Calculated properties

At the a mean-field microkinetic model on RPBE//rev-vdW-DF2 (worse than guessing on published processes) level, Ru-on-Ru(0001) thermal ALD (Ru(CpMe)2 first, O2 second) (doses: 10 Pa for 2 s then 100 Pa for 10 s, with 5 s purges) (remark: this model missed its lab check; the model has no sink for the precursor's carbon, so any that stays limits growth; no growth of Ru, with solid RuO2 favoured; that may be false, as this functional puts deposition too far uphill) shows a net GPC (Ru, 100 °C) of 0.00 atoms/nm², a net GPC (Ru, 200 °C) of 0.00 atoms/nm² and a net GPC (Ru, 300 °C) of 0.00 atoms/nm².